| crystal | symmetry | system | method | remark | result |
|---|---|---|---|---|---|
| CoSb2 | Pnnm | -1% biaxial strain in the (010) plane | DFT (PBEsol) | - | longest distance from Co to its first shell of neighbours 2.512 Å; strain normal to the (010) plane 0.421 % |
| PdPtCo₂O₄ | C2/m, no. 12 | -2% equibiaxial strain in (010) | DFT-LDA | - | longest distance from Co to its first shell of neighbours 1.862 Å; strain normal to the (010) plane 1.923 % |
| CoPdSi₂ | P2₁, no. 4 | +0.8% equibiaxial strain in (001) | DFT (PBE) | - | longest distance from Co to its first shell of neighbours 2.924 Å; strain normal to the (001) plane -0.998 % |
| FeCo3Ni | Cm | -1.5% biaxial strain in the (001) plane | DFT (PBEsol) | - | longest distance from Co to its first shell of neighbours 2.503 Å; strain normal to the (001) plane 1.563 % |
| CoNiO₂ | P2/m, no. 10 | +0.8% equibiaxial strain in (100) | DFT (PBE) | - | longest distance from Co to its first shell of neighbours 2.144 Å; strain normal to the (100) plane -0.804 % |
| CoNi₂Si₆ | Immm, no. 71 | +2% strain applied along the [010] axis | DFT (r2SCAN) | - | longest distance from Co to its first shell of neighbours 2.306 Å; mean transverse strain -0.741 % |
| MnCoNi2 | Pmmm | +0.75% uniaxial strain along [010] | DFT (PBE) | - | longest distance from Co to its first shell of neighbours 2.548 Å; mean transverse strain -0.297 % |
| Fe₃Co₂Ni | Cmmm, no. 65 | -0.5% strain applied along the [010] axis | DFT (PBE) | - | longest distance from Co to its first shell of neighbours 3.042 Å; mean transverse strain 0.196 % |
| IrCo₅ | Cmmm, no. 65 | - | DFT (PBEsol) | - | longest distance from Co to its first shell of neighbours 2.528 Å |
| RuRhCo₂Al₄ | Pmm2, no. 25 | +1.5% strain applied along the [001] axis | DFT (PBEsol) | - | longest distance from Co to its first shell of neighbours 2.933 Å; mean transverse strain -0.336 % |
| Mg6CoNi2 | P2 | +1% biaxial strain in the (001) plane | DFT (PBEsol) | - | longest distance from Co to its first shell of neighbours 2.672 Å; strain normal to the (001) plane -0.856 % |
| Fe₃Co₃PtNi₅ | Pm, no. 6 | +2.4% strain applied along the [001] axis | DFT (PBEsol) | - | longest distance from Co to its first shell of neighbours 2.709 Å; mean transverse strain -0.772 % |
| Ce₂CoAgIn | Pmc2₁, no. 26 | +2% equibiaxial strain in (100) | DFT (PBE) | - | longest distance from Co to its first shell of neighbours 2.926 Å; strain normal to the (100) plane -2.384 % |
| CoAgCu₂ | Pmm2, no. 25 | -0.8% strain applied along the [001] axis | DFT (PBEsol) | - | longest distance from Co to its first shell of neighbours 2.643 Å |
| MnFe₂Co₂ | Imm2, no. 44 | - | DFT (PBEsol) | doubtful | longest distance from Co to its first shell of neighbours 2.461 Å |
| Fe₃CoNi₈ | Pmmm, no. 47 | -3.6% equibiaxial strain in (001) | DFT (PBEsol) | - | longest distance from Co to its first shell of neighbours 2.474 Å; strain normal to the (001) plane 4.043 % |
| Co₃NiSi₈ | Cmmm, no. 65 | - | DFT (PBEsol) | - | longest distance from Co to its first shell of neighbours 2.309 Å |
| Fe5Co2Ni3 | P2/m | +2% uniaxial strain along [010] | DFT (PBEsol) | - | longest distance from Co to its first shell of neighbours 2.531 Å; mean transverse strain -0.603 % |
| Zr₂Ti₂CoPt | C2/m, no. 12 | -1% equibiaxial strain in (100) | DFT (PBEsol) | - | longest distance from Co to its first shell of neighbours 2.610 Å; strain normal to the (100) plane 1.056 % |
| CoNiGe₂ | Pmc2₁, no. 26 | -1% strain applied along the [010] axis | DFT-LDA | - | longest distance from Co to its first shell of neighbours 2.792 Å; mean transverse strain 0.331 % |
| NaCoO2 | Pmmn | - | DFT (PBE) | - | longest distance from Co to its first shell of neighbours 1.896 Å |
| NbRuCo | Imma, no. 74 | -1% equibiaxial strain in (100) | DFT (PBEsol) | - | longest distance from Co to its first shell of neighbours 2.428 Å; strain normal to the (100) plane 0.906 % |
| TaRuIrCo | Pmmm | - | DFT (PBE) | - | longest distance from Co to its first shell of neighbours 2.720 Å |
| MgCoO2 | Cm | +0.5% biaxial strain in the (100) plane | DFT (PBE) | - | longest distance from Co to its first shell of neighbours 2.009 Å; strain normal to the (100) plane -0.534 % |
| Fe₃CoPd₄Ni₄ | Pmm2, no. 25 | +0.8% equibiaxial strain in (001) | DFT (PBEsol) | - | longest distance from Co to its first shell of neighbours 2.586 Å; strain normal to the (001) plane -0.862 % |
| FeCoNi2B2 | Fmm2 | -1.2% uniaxial strain along [010] | DFT (PBEsol) | - | longest distance from Co to its first shell of neighbours 2.666 Å; mean transverse strain 0.381 % |
| La₂Co₃Cu₃ | Pmmm, no. 47 | +2.4% equibiaxial strain in (001) | DFT-LDA | - | longest distance from Co to its first shell of neighbours 2.911 Å |
| FeCoB₂ | P2₁/m, no. 11 | -3% equibiaxial strain in (100) | DFT (PBEsol) | - | longest distance from Co to its first shell of neighbours 2.174 Å; strain normal to the (100) plane 3.071 % |
| RuCoNi₂ | Cc, no. 9 | -1.2% strain applied along the [100] axis | DFT (PBE) | - | longest distance from Co to its first shell of neighbours 2.614 Å; mean transverse strain 0.321 % |
| Co₃Pd₃In₂Bi₂ | Pmm2, no. 25 | -1% equibiaxial strain in (010) | DFT (PBEsol) | - | longest distance from Co to its first shell of neighbours 2.898 Å; strain normal to the (010) plane 0.585 % |
| Fe₂Co₃Pt | Cmmm, no. 65 | -2% equibiaxial strain in (001) | DFT (PBE) | - | longest distance from Co to its first shell of neighbours 2.961 Å; strain normal to the (001) plane 3.824 % |
| CoNiB | Ima2, no. 46 | +0.8% equibiaxial strain in (001) | DFT (PBEsol) | - | longest distance from Co to its first shell of neighbours 2.690 Å; strain normal to the (001) plane -0.734 % |